Q: What does PBEsol give for hexagonal Ni2In?
A: The calculated Eg is 0.00 eV.

Task: estimate the HSE06 result for TlBaBiTeO6 (P4/nmm, No. 129).
Answer: calculated Eg 2.70 eV

Q: What does r2SCAN give for Mo3Co2Si3 (P63/mcm, No. 193)?
A: The calculated Eg is 0.00 eV.

Q: What does HSE06 give for MgZrN2 (R3m, No. 160)?
A: The calculated Eg is 1.96 eV.